First-principles data

the reaction CCHCHCHC* → CCHCHCC* + H* on Mo(110) by optB88-vdW//rev-vdW-DF2 (remark: not checked against measurements) → reaction energy relative to isolated adsorbed species, without coadsorbate interactions -0.32 eV
formation of cyclo[CCCH(O)CHCHCH]* and H* from cyclo[CCHCH(O)CHCHCH]* on the Ru(101̄5) facet by r2SCAN+rVV10//rev-vdW-DF2 (remark: not checked against measurements) → reaction energy relative to isolated adsorbed species, without coadsorbate interactions -0.53 eV